First-principles data

compound & symmetry & theory & volume per atom [Å3/atom] \\
\hline
tetragonal BeCd3S4 & I-42m & DFT-r2SCAN & 22 \\